First-principles data

HSE06 gives V_O near the a-La2O3/a-SiO2 interface (3.3 Å from interface 1 in a-SiO2, coordinated by 2 Si) (remark: one site in one model; a metastable level; not converged with the cell's size; this method missed its lab check) a thermodynamic charge-state transition energy (-1/-2) measured from the valence band top of amorphous La2O3 of 3.41 eV, a trap level (-1/-2) below EC of a-La2O3 of 1.31 eV, a thermodynamic charge-state transition energy (-1/-2) measured from the valence band top of amorphous SiO2 of 5.43 eV and a trap level (-1/-2) below EC of a-SiO2 of 2.04 eV.